DFT results

r²SCAN run on non-crystalline In–Ga–Zn oxide with [In]:[Ga]:[Zn] = 3:1:2, O atom (bonded to 2 In and 2 Zn; 3.75 Å from the defect) at an O vacancy with one H 4.4 Å away (charge -1; as H on metal; the missing O was bonded to 3 In; the metals nearest to the vacant site are In at 1.5 Å, In at 2.2 Å, Ga at 2.5 Å, In at 2.7 Å and In at 3.5 Å) (remark: not checked against measurements; a learned potential made the glass; it may ionize in a larger cell; metals trap two of the electrons, and in HSE06 such forms are almost never as stable as charge +1; includes a lasting rearrangement of the glass; without the cell's charged background, about 0.2 eV higher per unit of positive charge; with the core hole its sign may differ) finished: initial-state oxygen 1s core-electron binding energy minus its mean value in the film without defects = 0.41 eV, defect-induced initial-state shift in the O 1s binding energy of the same atom = -0.05 eV
RPBE-D3//r2SCAN+rVV10 run on Ge(100)-(2×1) with one OH and one H on each dimer (OH all on the same side of the row) and adsorbed CO2, molecular adsorption, coverage 0.78 nm⁻² (remark: not checked against measurements) finished: Ead (negative values indicate attraction to the surface) = -0.25 eV
r²SCAN run on non-crystalline In–Ga–Zn oxide with [In]:[Ga]:[Zn] = 1:1:2, Ga atom (neighbours O at 1.82, 1.83, 1.84 and 1.98 Å; nearest metal Ga at 2.78 Å; 1.79 Å from the defect) at an O vacancy (charge +2; the missing O was bonded to 1 In and 2 Ga; nearest metals Ga at 1.8 Å, In at 2.4 Å, Ga at 2.7 Å, Ga at 3.2 Å and In at 3.6 Å) (remark: such values missed their lab check; a learned potential made the glass) finished: NQCC C_Q for Ga-71 = 27.5 MHz, EFG tensor asymmetry = 0.41
PBEsol on HSE06 geometries run on AlN (aluminum nitride), complex of substitutional Y on the Al site and substitutional Ca on the Al site (Y_Al–Ca_Al), charge +1, spin 1, about Cs symmetry, nucleus: N with 4 Al at 1.86 to 1.90 Å, 2.79 Å from the atom with the most spin, mean of 2 alike finished: isotropic ¹⁴N hfcc = 1.02 MHz, nitrogen-14 anisotropic hyperfine parameter (A∥ − a)/2 = 1.71 MHz, Voronoi atomic spin population ρ = 0.065 electrons
r2SCAN on HSE06 geometries run on ordered Hf0.5Zr0.5O2 (space group No. 7), complex of substitutional Ta on the Hf site and substitutional La on the Zr site (Ta_Hf–La_Zr), polar orthorhombic phase, Hf and Zr in alternate (001) planes, charge -1, spin 1/2, about C1 symmetry, nucleus: La with 8 O at 2.25 to 2.93 Å, part of the defect, 3.74 Å from the atom with the most spin (remark: hardly checked against measurements for such a metal; the isotropic part lacks core polarization) finished: isotropic hyperfine constant a_iso of ¹³⁹La = -0.59 MHz, ¹³⁹La dipolar hyperfine term A_dip (A∥ = A_iso + 2A_dip) = 0.48 MHz
r2SCAN ΔSCF on r2SCAN+rVV10 geometries run on fluorinated wurtzite ZnO(0001), with 5.6 bridging F per nm², Si atom (in C3H9Si; bonded to 3 C, and to F of the surface) of reacted SiMe3Cl (split into C3H9FSi (with F from the slab, with no bond to the surface) and Cl (on Zn)), θ = 0.92 nm⁻² (remark: not checked against measurements; the slab has an unscreened polarization field; other products may be lower) finished: Si 2p3/2 binding energy shift relative to Si bonded to 3 C and one Cl in gas-phase SiMe3Cl = 0.17 eV, initial-state component of the Si 2p3/2 core-level shift (CLS) with respect to Si bonded to 3 C and Cl in the free SiMe3Cl molecule = 0.88 eV, final-state contribution to the Si 2p3/2 core-level shift vs. Si bonded to 3 C and Cl in gas-phase SiMe3Cl = -0.71 eV
r²SCAN run on GaAl3P4 (space group P-43m), Ge on P's site, an ordered alloy finished: r_min(Ge–Ga), charge state q = 0 = 2.39 Å, off-center displacement of Ge (charge state 0) = 0.09 Å
r²SCAN run on amorphous In-Ga-Zn oxide (In:Ga:Zn = 3:2:1), Ga atom (bonded to 5 O; 3.95 Å from the defect) at an O vacancy holding one H (charge -1; as H on metal; the missing O was bonded to 2 In and 1 Ga; nearest metals Ga at 1.7 Å, In at 1.8 Å, In at 2.2 Å, Ga at 3.1 Å and Ga at 3.4 Å) (remark: such values missed their lab check; a learned potential made the glass; it may ionize in a larger cell; metals trap two of the electrons, and in HSE06 such forms are almost never as stable as charge +1) finished: NQCC C_Q for Ga-71 = 17.8 MHz, EFG tensor asymmetry = 0.52